Computed values

DFT (PBEsol) gives a nanosheet of Al3GaTe2SeS a mixing energy relative to isostructural Ga4Te2SeS and Al4Te2SeS sheets of -10.90 meV per atom.

MACE-MPA-0 (machine-learned potential) gives a sheet of Al2Ga2Te2SeS a mixing energy relative to isostructural Ga4Te2SeS and Al4Te2SeS sheets of -16.06 meV per atom.